{"compound": "PbTa2O6 (lead metatantalate)", "space_group": "P4/mmm", "method": "r²SCAN+rVV10", "remark": "doubtful", "reciprocal of the direction-averaged inverse hole effective mass [m_e]": 0.995}
{"compound": "Ga4AlSb4As", "space_group": "I-4m2", "method": "MS0", "reciprocal of the direction-averaged inverse hole effective mass [m_e]": 0.082}
{"compound": "InAl2P2Sb", "space_group": "Cm", "method": "LDA", "remark": "doubtful", "reciprocal of the direction-averaged inverse hole effective mass [m_e]": 0.217}
{"compound": "Ba2ZrTiN4", "space_group": "I-4", "method": "HLE17", "reciprocal of the direction-averaged inverse hole effective mass [m_e]": 0.943}
{"compound": "Ca2InO3Cl", "space_group": "P4/nmm", "method": "r²SCAN+D3(BJ)", "reciprocal of the direction-averaged inverse hole effective mass [m_e]": 0.853}
{"compound": "Y2NbVO8", "space_group": "I-4", "method": "WC", "remark": "doubtful", "reciprocal of the direction-averaged inverse hole effective mass [m_e]": 1.908}
{"compound": "Ca2ThTeS3", "space_group": "Amm2", "method": "PBEsol", "reciprocal of the direction-averaged inverse hole effective mass [m_e]": 0.699, "Hill-averaged shear modulus GH [GPa]": 23.11, "modulus of elasticity (Hill average) [GPa]": 58.00, "ω_max(Γ) of the simulation cell [cm-1]": 266.9, "enthalpy of mixing ΔH_mix from the Cmmm end members Ca2ThTe4 and Ca2ThS4 [meV/atom]": 4.042, "Poisson's ratio νH in the Hill approximation": 0.255}
{"compound": "LiHfRhPb", "space_group": "F-43m", "method": "BLYP", "reciprocal of the direction-averaged inverse hole effective mass [m_e]": 0.525, "Hill-averaged shear modulus GH [GPa]": 38.11, "modulus of elasticity (Hill average) [GPa]": 101.7, "single-crystal elastic constant C11 [GPa]": 133.7, "single-crystal elastic constant C12 [GPa]": 86.48}
{"compound": "Ag5BrI4", "space_group": "I4/mmm", "method": "r2SCAN", "reciprocal of the direction-averaged inverse hole effective mass [m_e]": 0.535}
{"compound": "Al5PAsSb3", "space_group": "Imm2", "method": "r2SCAN", "reciprocal of the direction-averaged inverse hole effective mass [m_e]": 0.249}
{"compound": "Rb2MgCl2Br2", "space_group": "I4/mmm", "method": "LDA+U", "reciprocal of the direction-averaged inverse hole effective mass [m_e]": 1.813}
{"compound": "Na2LiSb", "space_group": "F-43m", "method": "PBEsol", "reciprocal of the direction-averaged inverse hole effective mass [m_e]": 0.222, "Hill-averaged shear modulus GH [GPa]": 13.83, "modulus of elasticity (Hill average) [GPa]": 35.23, "single-crystal elastic constant C11 [GPa]": 35.88, "single-crystal elastic constant C12 [GPa]": 21.00}
{"compound": "SrLa2ZrO6", "space_group": "R-3", "method": "r2SCAN", "reciprocal of the direction-averaged inverse hole effective mass [m_e]": 1.745}
{"compound": "Ca2Zn4S2TeSe3", "space_group": "C2", "method": "PBEsol", "reciprocal of the direction-averaged inverse hole effective mass [m_e]": 0.958}
{"compound": "As4O5", "space_group": "P21/m", "method": "rVV10", "remark": "doubtful", "reciprocal of the direction-averaged inverse hole effective mass [m_e]": 1.745}
{"compound": "MgAl2GeN4", "space_group": "I-42m", "method": "N12", "remark": "doubtful", "reciprocal of the direction-averaged inverse hole effective mass [m_e]": 0.757}
{"compound": "MgPdO3", "space_group": "R-3", "method": "PBEsol", "remark": "doubtful", "reciprocal of the direction-averaged inverse hole effective mass [m_e]": 2.975}
{"compound": "La3YO4F4", "space_group": "I4mm", "method": "SCAN+rVV10", "reciprocal of the direction-averaged inverse hole effective mass [m_e]": 2.513, "enthalpy of mixing ΔH_mix from the P4/nmm end members YOF and LaOF [meV/atom]": 16.23}
{"compound": "Sr3SSe2", "space_group": "P-3m1", "method": "LDA", "reciprocal of the direction-averaged inverse hole effective mass [m_e]": 0.440}
{"compound": "MgTl2SiS4", "space_group": "I-42m", "method": "SCAN+rVV10", "reciprocal of the direction-averaged inverse hole effective mass [m_e]": 0.677}
{"compound": "HgGeO3", "space_group": "R-3c", "method": "r2SCAN", "reciprocal of the direction-averaged inverse hole effective mass [m_e]": 1.984, "ω_max(Γ) of the simulation cell [cm-1]": 719.0}
{"compound": "KInF2Cl2", "space_group": "P4/mmm", "method": "PBEsol", "reciprocal of the direction-averaged inverse hole effective mass [m_e]": 0.801, "Hill-averaged shear modulus GH [GPa]": 13.42, "modulus of elasticity (Hill average) [GPa]": 36.42, "single-crystal elastic constant C11 [GPa]": 117.1, "single-crystal elastic constant C12 [GPa]": 7.29}
{"compound": "Ca6SnO8", "space_group": "Fm-3m", "method": "MS1", "remark": "doubtful", "reciprocal of the direction-averaged inverse hole effective mass [m_e]": 2.987}
{"compound": "BiCuO2", "space_group": "P6_3/mmc", "method": "PBEsol", "reciprocal of the direction-averaged inverse hole effective mass [m_e]": 1.526, "Hill-averaged shear modulus GH [GPa]": 18.56, "modulus of elasticity (Hill average) [GPa]": 52.63, "single-crystal elastic constant C11 [GPa]": 135.2, "single-crystal elastic constant C12 [GPa]": 70.84}